{"compound": "Y2MnNi4As3", "space_group": "P-4m2, no. 115", "method": "LDA", "net magnetic moment μ [μB per atom]": 0.34}
{"compound": "Eu3RhB4", "space_group": "Immm", "method": "PBE+U", "net magnetic moment μ [μB per atom]": 2.70}
{"compound": "C4H12Br4FeP", "space_group": "F-43m, no. 216", "system": "-1% biaxial strain parallel to (001)", "method": "r2SCAN+D3(BJ)", "net magnetic moment μ [μB per atom]": 0.23}
{"compound": "Sr2CoPd3Zn4", "space_group": "P-4m2, no. 115", "method": "PBEsol", "net magnetic moment μ [μB per atom]": 0.03}
{"compound": "CrPd5Te", "space_group": "P4/mmm, no. 123", "method": "r2SCAN", "net magnetic moment μ [μB per atom]": 0.00}
{"compound": "Co4PdNi", "space_group": "P-6m2, no. 187", "method": "r2SCAN+rVV10", "net magnetic moment μ [μB per atom]": 1.40}
{"compound": "Fe10CoPd", "space_group": "C2/m", "system": "-2% uniaxial strain along [010]", "method": "PBEsol", "net magnetic moment μ [μB per atom]": 2.25}
{"compound": "CaCuO2", "space_group": "Pmmn, no. 59", "method": "r2SCAN+SOC", "net magnetic moment μ [μB per atom]": 0.25}
{"compound": "MnNi5In4", "space_group": "P4/mmm, no. 123", "method": "PBEsol+SOC", "net magnetic moment μ [μB per atom]": 0.40}
{"compound": "Mn4NiC2As", "space_group": "P-6m2, no. 187", "system": "+1.6% biaxial strain parallel to (11-20)", "method": "LDA", "net magnetic moment μ [μB per atom]": 0.95}
{"compound": "CdCoRhO4", "space_group": "Pnma, no. 62", "method": "r2SCAN", "net magnetic moment μ [μB per atom]": 0.00}
{"compound": "Mn2Al3Ga3", "space_group": "P2/m", "method": "r2SCAN", "net magnetic moment μ [μB per atom]": 0.54}